Simulation summary

| formula | system | functional | mean Fe–N bond distance [Å] | mean Fe–C bond distance [Å] | nearest N–H distance between neighboring molecules [Å] | nearest C–H distance between neighboring molecules [Å] | closest intermolecular H···H contact [Å] |
|---|---|---|---|---|---|---|---|
| solid Fe(C5Me5)(C4H4N) (C4H4N has SMILES c1cc[n-]c1) | molecular crystal, space group P21/c, 4 formula units per primitive cell, an ordered model of a disordered crystal | rev-vdW-DF2 | 2.039 | 2.035 | 2.41 | 2.58 | 2.22 |